Computed values

DFT-PBEsol run on B1 ZrN, (1 1 0) facet, 13.0 Å slab (remark: doubtful: it includes the strain energy of another functional's geometry) finished: surface energy = 2.9 J/m²
DFT (LDA) run on CrB-type CaSi, (0 0 1) facet, 9.7 Å slab (remark: doubtful: it includes the strain energy of another functional's geometry) finished: surface energy = 1.0 J/m²
DFT (LDA) run on α-cristobalite SiO2 [P41212, no. 92], (0 0 1) facet, 8.6 Å slab finished: surface energy = 2.3 J/m²; vs observed: SiO2 (phase not stated): mean surface energy = 0.287 J/m²
DFT-PBE run on AuCrO2 [R-3m], (11-20) surface, 4.6 Å film finished: surface energy = 1.2 J/m²
DFT-PBEsol run on pyrite-type IrO2, (1 1 0) facet, 8.6 Å slab finished: surface energy = 2.2 J/m²
PET-OMat-S (machine-learned potential) run on CdHgZn2S4 [P3m1, no. 156], (11-20) facet, 8.0 Å slab finished: surface energy = 0.2 J/m²
DFT-PBE run on NiS2 [Pnma, no. 62], (0 0 1) facet, 8.3 Å slab finished: surface energy = 0.3 J/m²
PET-OMat-S (machine-learned potential) run on PdNiGe2 [P21/m], (010) surface, 7.1 Å film finished: surface energy = 1.1 J/m²
DFT (LDA) run on Pt2Mo-type VNi2 [Immm, no. 71], (0 0 1) facet, 11.4 Å slab finished: surface energy = 3.7 J/m²
DFT-r2SCAN run on AlAs, (1 1 0) facet, 6.1 Å slab finished: surface energy = 0.9 J/m²
MACE-MPA-0 (machine-learned potential) run on NbNiAl2 [I-4m2, no. 119], (1 0 0) facet, 7.5 Å slab finished: surface energy = 1.7 J/m²
DFT-r2SCAN run on rutile VO2 [P42/mnm], (100) surface, 4.5 Å film finished: surface energy = 0.9 J/m²
PBEsol+U run on alpha-Sr2CrO4, (0 0 1) facet, 18.8 Å slab (remark: doubtful: it includes the strain energy of another functional's geometry) finished: surface energy = 0.7 J/m²
DFT-PBE run on MnPtSb [F-43m, no. 216], (1 1 0) facet, 10.9 Å slab (remark: doubtful: it includes the strain energy of another functional's geometry) finished: surface energy = 1.0 J/m²
DFT-r2SCAN run on Hf3ZrN4 [Imm2, no. 44], (1 0 0) facet, 6.2 Å slab (remark: doubtful: it includes the strain energy of another functional's geometry) finished: surface energy = 2.7 J/m²
DFT-PBE run on CoNiSi4 [R-3m, no. 166], (11-20) facet, 3.8 Å slab (remark: doubtful: it includes the strain energy of another functional's geometry) finished: surface energy = 1.4 J/m²